Calculated properties

[PBEsol] Fe10GaSn5 (Immm, no. 71): mean separation ⟨d⟩ between tin and its 12 closest neighbors = 2.772 Å
[HSE06] Ca3HfZr2N6 (C2/m), S substituting for N (next to 3 Ca, 2 Hf and 1 Zr), 1 in 18 (remark: doubtful: it includes the strain energy of another functional's geometry): substitution energy E_sub = 0.41 eV
[PET-OMat-S (machine-learned potential)] Mg8LaSb6 (R-3, no. 148) (remark: without LO-TO splitting): highest Γ-point phonon frequency = 248 1/cm
[HSE06] Sr4ZnCdGe4O2S12 (P-4): Debye temperature derived from elastic moduli = 278.2 K
[HSE06] BaZrO3 (I4/mcm), Bi substituting for Zr, 1 in 8: computed ε(lowest unoccupied) − ε(highest occupied) = 0.000 eV
[LDA] Y3Sc2InN6 (Cm, no. 8), La(Y) defect (site 2 of 3), substitution level 1/6 (remark: doubtful: it includes the strain energy of another functional's geometry): substitution energy E_sub = 2.03 eV
[PBEsol] ordered GeMgS1.5Te0.5 (Cm, no. 8): average volume per atom = 20.6 Å3/atom
[r2SCAN] Sc2S3 (P-1), Sb substituting for S (site 2 of 6), 1 in 24: a-axis length = 6.406 Å, b lattice parameter = 6.439 Å, c lattice constant = 12.35 Å, ⟨d⟩ from the doped site to its 4 NNs = 2.912 Å, per-atom volume change ΔV/V0 = 1.572 %